Simulation summary

Calculations on ordered Ba0.5Sr0.5TiO3 [Amm2, #38] (-1% axial strain in the [100] direction) with PET-MAD-S 1.6 (machine-learned potential) yield a mean atomic volume of 12.4 A^3/atom.
Calculations on Pt2Fe7La3 [R-3m, #166] with PBE yield a mean atomic volume of 17.3 A^3/atom.